Calculated properties

## gas-phase dissociation MoCpCl2 → MoCpCl + Cl
ωB97M-V//ωB97X-D3(BJ) results
remark: not checked against measurements
bond strength (BDE, 0 K): 3.90 eV

## AlCl3 adsorbed on hydroxylated MgO(111), with 13.1 bridging OH per nm², molecular adsorbate, areal density 1.09 nm⁻²
r2SCAN+rVV10 in VASP results
remark: not checked against measurements; counts from the monomer, though the vapour can be largely dimers
energy of adsorption, negative when adsorption is favorable: -2.96 eV

## amorphous In-Ga-Zn oxide (In:Ga:Zn = 3:1:1), In atom (bonded to 4 O at 2.01 to 2.13 Å), defect-free, quenched sample 2
HSE06 on r2SCAN geometries results
remark: such values missed their lab check, which had only other elements; a learned potential made the glass
¹¹⁵In C_Q: 206 MHz

## InGaZnO4 (amorphous, low density, 5.24 g/cm³), In atom (bonded to 5 O; 3.87 Å from the defect) at interstitial H (charge +1; as a hydroxyl; nearest metals In at 2.6 Å, Zn at 2.7 Å, Zn at 2.7 Å, Zn at 2.7 Å and Ga at 3.3 Å)
r2SCAN results
remark: such values missed their lab check, which had only other elements; a learned potential made the glass
¹¹⁵In C_Q: -235 MHz
quadrupolar asymmetry parameter ηQ: 0.73

## bilayer of α-In2Se3 (fourfold side down) on α-In2Se3 (fourfold side up) in AcBbA BaAcB stacking, stacking order: bottom → top, anions: uppercase
HSE06 on r2SCAN+rVV10 geometries results
remark: not checked against measurements
computed bandgap energy: 1.3 eV

## [MoO(O2)2(OH)]⁻ in aqueous solution, roughly pentagonal pyramidal, singlet, ligand bound by 4 O; ligand, in any protonation state: peroxide
B3LYP-D4/C-PCM with no outer waters results
shortest bond length d(Mo–O) between the Mo centre and the ligand: 1.944 Å
longest bond length from Mo to the ligand's O: 1.951 Å
Mo–O(oxo) bond distance: 1.684 Å
Mo–OOH distance: 1.957 Å

## In-Zn-O in the amorphous phase (In:Zn at. ratio 1:1), O atom (bonded to 4 Zn; 3.73 Å from the defect) at interstitial H (charge +1; as a hydroxyl; nearest metals Zn at 2.2 Å, Zn at 2.4 Å, Zn at 2.5 Å, In at 2.6 Å and In at 2.7 Å)
LAK on r2SCAN geometries results
remark: such values missed their lab check; a learned potential made the glass; includes a lasting rearrangement of the glass
nuclear quadrupole coupling constant C_Q of ¹⁷O: -2.26 MHz

## gas-phase dissociative ionization e⁻ + WCp(CO) → W(CO) + Cp⁺ + 2 e⁻
PBE0-D3(BJ)//ωB97X-D3(BJ) results
remark: not checked against measurements; a ground state's spin is unsure
reaction threshold energy from thermochemistry at 0 K: 12.77 eV

## a-SiO2 with a surface OH coverage of 4.1 per nm², reaction O-H* + MoCp2H2 → O-MoH2(C5H5)* + CpH (MoCp2H2 = bis(cyclopentadienyl)dihydridomolybdenum), A = 1.45 nm², P = 10 Pa
transition-state theory on HSE06-D3(BJ)//r2SCAN+rVV10 results
remark: r2SCAN+rVV10 missed its lab check on sticking probabilities; one patch of a glass that a learned potential made; the adsorbed and transition states count from slightly different forms of the surface; the reference surface relaxed to a lower form; the slab has a lower form; with estimated vibrations
log10 k_fwd (k_fwd in s⁻¹, adsorbed reactant) at 250 °C: 0.1

## GeH2(OH)-SGeH3 + Br2 reaction in water (Ge–S bond oxidation, cluster model of GeS2), stepwise oxidation mechanism, 3 additional explicit waters, etchant concentration 1 mol/L
LC-ωPBE-D3(BJ)/SMD//B3LYP-D4 results
remark: this method missed its lab check; the vibrations don't confirm a saddle; B3LYP-D4 and ωB97M-V disagree, so the saddle may be misplaced
effective activation Gibbs energy at 25 °C (maximum rise above the lowest preceding minimum, reactants included): 38.9 kJ/mol
log₁₀(k_TST/s⁻¹) per bond (25 °C, [etchant] = 1 M): 6.0

## amorphous In-Ga-Zn-O (In:Ga:Zn = 1:2:1), Ga atom (bonded to 4 O; 3.76 Å from the defect) at an O vacancy holding two H (charge 0; as two H on metals; the missing O was bonded to 3 In; nearest metals In at 2.1 Å, In at 2.1 Å, In at 2.1 Å, Ga at 3.2 Å and Zn at 3.7 Å)
r2SCAN results
remark: such values missed their lab check; a learned potential made the glass; the sign means little, as η is near 1
⁷¹Ga C_Q: 14.1 MHz
quadrupolar asymmetry parameter ηQ: 0.91

## gaseous LuF3, name: lutetium trifluoride
binary-encounter-Bethe (BEB) theory on Hartree-Fock orbitals with an ωB97M-V threshold results
remark: not checked against measurements; its ionization threshold is unsure; Hartree-Fock's electronic state may differ from DFT's
σ_ion (total, electron impact, 200 eV): 6.28 Å²
σ_ion (total, electron impact, 500 eV): 4.49 Å²
σ_ion (total, electron impact, 1000 eV): 3.04 Å²